Simulation summary

F11NaVZr2 (C2/m) by r2SCAN+U -> largest spin moment within a sphere 2.27 μB
Al2FeZr (P2_1/m) by r2SCAN meta-GGA -> largest spin moment within a sphere 2.26 μB
BaCo2N4Sr4 (P4/ncc) by r2SCAN meta-GGA -> largest spin moment within a sphere 1.59 μB, best other order less best altermagnet -0.3 meV per magnetic atom
Cu2K2PaS4 (C2/m) by r2SCAN meta-GGA -> largest spin moment within a sphere 0.72 μB
CuTi6Zn (P4/mmm) by r2SCAN meta-GGA -> largest spin moment within a sphere 0.60 μB
PtTi2Zn2 (I4/mmm) by r2SCAN meta-GGA -> largest spin moment within a sphere 0.73 μB
Fe3MnW2 (R-3m) by r2SCAN meta-GGA -> largest spin moment within a sphere 2.73 μB
Co3WZr2 (R-3m) by r2SCAN meta-GGA -> largest spin moment within a sphere 1.33 μB
NiCu (Pmma) by r2SCAN meta-GGA -> largest spin moment within a sphere 0.46 μB
Mg2MnN2 (C2/m) by r2SCAN meta-GGA -> largest spin moment within a sphere 2.94 μB
GaNiSe8V3 (R3m) by r2SCAN meta-GGA -> largest spin moment within a sphere 1.54 μB
AsMnPd (Pm) by r2SCAN meta-GGA -> largest spin moment within a sphere 3.75 μB
La2S6ScTi (P2_1/c) by r2SCAN meta-GGA -> largest spin moment within a sphere 0.71 μB, best other order less best altermagnet -6.3 meV per magnetic atom
wurtzite manganese(II) oxide by r2SCAN+U -> largest spin moment within a sphere 4.01 μB, best other order less best altermagnet -46 meV per magnetic atom; vs experiment: MnO (phase not stated): ordered moment = 4.58 μB (for Mn, type-II antiferromagnetic phase)
F5KORb2Ru (I4mm) by r2SCAN meta-GGA -> largest spin moment within a sphere 0.90 μB
Al2Au3Ti4 (C2/m) by r2SCAN meta-GGA -> largest spin moment within a sphere 0.68 μB
CeO10Pa4 (I4/mmm) by r2SCAN meta-GGA -> largest spin moment within a sphere 0.84 μB
iron telluride (Cmme) by r2SCAN+rVV10 -> largest spin moment within a sphere 3.06 μB; vs experiment: FeTe (P4/nmm): ordered moment = 2 μB (for Fe)
FeGeV (Ima2) by r2SCAN meta-GGA -> largest spin moment within a sphere 2.51 μB, best other order less best altermagnet -56 meV per magnetic atom
FeKMgO8P2 (P2_1/c) by r2SCAN+U -> largest spin moment within a sphere 3.94 μB, best other order less best altermagnet -3.0 meV per magnetic atom
CoIrKSe3 (P2_1/m) by r2SCAN meta-GGA -> largest spin moment within a sphere 2.15 μB
Ti2WFe (P4/mmm) by r2SCAN meta-GGA -> largest spin moment within a sphere 2.07 μB
CdNi4O8 (R-3m) by r2SCAN+U -> largest spin moment within a sphere 1.67 μB
AsMg2MnO6 (P1) by r2SCAN+U -> largest spin moment within a sphere 3.32 μB
Am2MnO2Se2 (P-4m2) by r2SCAN meta-GGA -> largest spin moment within a sphere 5.38 μB
Co2La2Mg (Immm) by r2SCAN meta-GGA -> largest spin moment within a sphere 1.41 μB
Al3C3Cr4Mo2 (C2/c) by r2SCAN meta-GGA -> largest spin moment within a sphere 1.34 μB, best other order less best altermagnet -17 meV per magnetic atom
FeGa2Rh4Sc (P4/mmm) by r2SCAN meta-GGA -> largest spin moment within a sphere 3.39 μB
NpO6RhY (P-31c) by r2SCAN+U -> largest spin moment within a sphere 1.12 μB
C2CoLi6O14P2V (Pm) by r2SCAN+U -> largest spin moment within a sphere 2.61 μB
MnPt4 (I4/m) by r2SCAN meta-GGA -> largest spin moment within a sphere 4.07 μB
Cl8FeP (Pbcm) by r2SCAN+U+rVV10 -> largest spin moment within a sphere 3.89 μB, best other order less best altermagnet -2.0 meV per magnetic atom